DFT results

crystal & method & remark & result \\
\hline
amorphous Zn57Si23W20 oxide & r²SCAN+rVV10 & a learned potential made the glass & density 4.961 g/cm^3; modulus of elasticity 57.7 GPa; mean cation coordination number 4.33; avg. bond length 1.868 Å; formation energy -2.14 eV atom⁻¹ \\
non-crystalline Hf₂₀.₃Si₁₃O₆₆.₇ & r²SCAN+rVV10 & a learned potential made the glass & density 6.662 g/cm^3; modulus of elasticity 116 GPa; mean cation coordination number 5.38; avg. bond length 1.963 Å; formation energy -3.40 eV atom⁻¹ \\
non-crystalline Al₁₆Y₁₄.₂La₆.₇Si₂.₆O₆₀.₅ & a learned potential & - & density 4.445 g/cm^3; number density (ρ_N) 72.97 atoms/nm³; mean cation coordination number 5.519 \\
non-crystalline phosphorus-selenium (14 at.% P and 86 at.% Se) & r²SCAN+rVV10 & a learned potential made the glass & density 4.035 g/cm^3; modulus of elasticity 13.4 GPa; mean coordination number 2.14; avg. bond length 2.325 Å; formation energy 0.0680 eV atom⁻¹ \\
non-crystalline germanium-arsenic-tellurium-sulfur (24 at.% Ge, 15 at.% As, 29 at.% Te and 32 at.% S) & r²SCAN+rVV10 & a learned potential made the glass & density 4.226 g/cm^3; modulus of elasticity 21.0 GPa; mean coordination number 2.62; avg. bond length 2.440 Å; formation energy -0.0826 eV atom⁻¹ \\
non-crystalline Al₂₇.₄Si₁₄.₇O₃₂.₄N₂₅.₅ & r²SCAN+rVV10 & a learned potential made the glass & density 3.025 g/cm^3; modulus of elasticity 176 GPa; mean cation coordination number 4.26; avg. bond length 1.801 Å; formation energy -2.23 eV atom⁻¹ \\
non-crystalline Si₂₃.₅Y₁₅Al₂O₃₃.₃N₂₆.₂ & r²SCAN+rVV10 & a learned potential made the glass & density 3.899 g/cm^3; modulus of elasticity 131 GPa; mean cation coordination number 4.98; avg. bond length 2.030 Å; formation energy -2.45 eV atom⁻¹ \\
non-crystalline germanium-tellurium-selenium (9 at.% Ge, 41 at.% Te and 50 at.% Se) & r²SCAN+rVV10 & a learned potential made the glass & density 4.956 g/cm^3; modulus of elasticity 17.0 GPa; mean coordination number 2.31; avg. bond length 2.561 Å; formation energy 0.0213 eV atom⁻¹ \\
non-crystalline Ta₂₀.₂Sr₁₄.₆O₆₅.₂ & r²SCAN+rVV10 & a learned potential made the glass & density 6.626 g/cm^3; modulus of elasticity 64.8 GPa; mean cation coordination number 6.27; avg. bond length 2.270 Å; formation energy -3.21 eV atom⁻¹ \\
amorphous Si55B45 oxynitride with 20% N & r²SCAN+rVV10 & a learned potential made the glass & density 2.063 g/cm^3; modulus of elasticity 56.2 GPa; mean cation coordination number 3.50; avg. bond length 1.551 Å; formation energy -2.36 eV atom⁻¹ \\
amorphous Hf75Ta25 oxide & r²SCAN+rVV10 & a learned potential made the glass & density 9.245 g/cm^3; modulus of elasticity 137 GPa; mean cation coordination number 6.38; avg. bond length 2.081 Å; formation energy -3.54 eV atom⁻¹ \\
amorphous iron-cobalt-boron (45 at.% Fe, 35 at.% Co and 20 at.% B) & DFT (r2SCAN) & a learned potential made the glass & density 7.757 g/cm^3; mean coordination number 12.2; avg. bond length 2.445 Å; formation energy 0.00969 eV atom⁻¹ \\
non-crystalline Si₁₆.₁La₁₁.₈Al₁₁.₄O₄₈.₆N₁₂.₂ & a learned potential & - & density 4.035 g/cm^3; number density (ρ_N) 72.73 atoms/nm³; mean cation coordination number 4.985 \\
non-crystalline Zr₁₇.₈Ti₆.₆Nb₅.₃La₃.₃O₆₇ & r²SCAN+rVV10 & a learned potential made the glass & density 5.249 g/cm^3; modulus of elasticity 121 GPa; mean cation coordination number 6.50; avg. bond length 2.131 Å; formation energy -3.48 eV atom⁻¹ \\
non-crystalline Hf₂₄.₄Lu₆.₂Zr₃.₈O₆₅.₆ & r²SCAN+rVV10 & a learned potential made the glass & density 8.925 g/cm^3; modulus of elasticity 148 GPa; mean cation coordination number 6.42; avg. bond length 2.134 Å; formation energy -3.73 eV atom⁻¹ \\
non-crystalline Al₂₀.₃Si₂₀.₃O₃₅.₆N₂₃.₇ & r²SCAN+rVV10 & a learned potential made the glass & density 2.986 g/cm^3; modulus of elasticity 169 GPa; mean cation coordination number 4.22; avg. bond length 1.774 Å; formation energy -2.25 eV atom⁻¹ \\
non-crystalline silicon-arsenic-tellurium-sulfur (15 at.% Si, 5 at.% As, 50 at.% Te and 30 at.% S) & r²SCAN+rVV10 & a learned potential made the glass & density 4.142 g/cm^3; modulus of elasticity 14.8 GPa; mean coordination number 2.41; avg. bond length 2.456 Å; formation energy -0.208 eV atom⁻¹ \\
non-crystalline Si₂₇.₅B₁₀.₂O₄₆.₈N₁₅.₆ & r²SCAN+rVV10 & a learned potential made the glass & density 2.324 g/cm^3; modulus of elasticity 83.5 GPa; mean cation coordination number 3.69; avg. bond length 1.604 Å; formation energy -2.30 eV atom⁻¹ \\
glassy Bi$_{0.5}$Zr$_{0.5}$O$_{1.75}$ & r²SCAN+rVV10 & a learned potential made the glass & density 7.078 g/cm^3; modulus of elasticity 79.4 GPa; mean cation coordination number 5.80; avg. bond length 2.197 Å; formation energy -2.57 eV atom⁻¹ \\
amorphous Zr52Cu28Al15Ti5 & DFT (r2SCAN) & a learned potential made the glass & density 6.396 g/cm^3; mean coordination number 12.2; avg. bond length 2.967 Å; formation energy -0.127 eV atom⁻¹ \\
non-crystalline Ge₁₅.₇Hf₈.₉Pb₇.₁Si₃.₉O₆₄.₃ & r²SCAN+rVV10 & a learned potential made the glass & density 6.029 g/cm^3; modulus of elasticity 61.1 GPa; mean cation coordination number 4.87; avg. bond length 2.029 Å; formation energy -2.35 eV atom⁻¹ \\
non-crystalline Hf₁₇.₁Ta₁₄O₆₉ & r²SCAN+rVV10 & a learned potential made the glass & density 8.647 g/cm^3; modulus of elasticity 119 GPa; mean cation coordination number 6.16; avg. bond length 2.049 Å; formation energy -3.38 eV atom⁻¹ \\
amorphous cobalt-iron-boron (77 at.% Co, 11 at.% Fe and 12 at.% B) & DFT (r2SCAN) & a learned potential made the glass & density 8.448 g/cm^3; mean coordination number 12.3; avg. bond length 2.455 Å; formation energy 0.0571 eV atom⁻¹ \\
non-crystalline germanium-antimony-tellurium (14 at.% Ge, 19 at.% Sb and 67 at.% Te) & r²SCAN+rVV10 & a learned potential made the glass & density 5.688 g/cm^3; modulus of elasticity 20.5 GPa; mean coordination number 2.64; avg. bond length 2.814 Å; formation energy 0.0345 eV atom⁻¹ \\